{"formula": "monoclinic Cu₄Zn₂Ga₃", "sg": "C2/m", "xc": "r2SCAN meta-GGA", "permittivity at 633 nm (ε1)": -11, "permittivity at 633 nm (ε2)": 18}
{"formula": "cubic ScRhCuSn", "sg": "F-43m", "xc": "r2SCAN meta-GGA", "permittivity at 633 nm (ε1)": -2.9, "permittivity at 633 nm (ε2)": 15}